| compound | space group | case | functional | remark | result |
|---|---|---|---|---|---|
| ilmenite-type ZnSnO3 | R-3 | Mo substituting for Zn, 1 in 8 | HSE | - | substitution energy 1.5 eV |
| Ti₃SiGe₂ | #194 | Mn substituting for Ti (Mn_Ti) (next to 6 Ge), 1 in 18 | r²SCAN | - | substitution energy 1.6 eV |
| copper aluminate spinel | - | N substituting for O (N_O), 1 in 16 | HSE | - | net spin magnetization integrated over the cell 5 μB; highest spin moment of any atom 0.834 μB |
| Rh2Pd3 | R-3m | (0001) surface, 11.1 Å film | r²SCAN | - | surface formation energy 2.6 J/m² |
| Ga7AlP6As2 | Cmm2 | Si substituting for As, 1 in 4 | HISS | doubtful | net spin magnetization integrated over the cell 1 μB |
| beta-gallium(II) telluride | - | Bi substituting for Ga (Bi_Ga), 1 in 16 | rVV10 | - | substitution energy 1.5 eV |
| Sn₆Pt₂SrBa | #38 | - | HSE | - | bulk modulus 70 GPa |
| PtNaKTe₂ | #36 | Sb substituting for Te (Sb_Te) (7-fold site), 1 in 12 | r²SCAN | - | lattice parameter along the a axis 3.996 Å; length of lattice vector b 12.26 Å; c-axis lattice parameter 12.39 Å; average distance from the dopant site to its 2 nearest neighbors 2.605 Å; atomic volume change ΔΩ/Ω_0 0.195 % |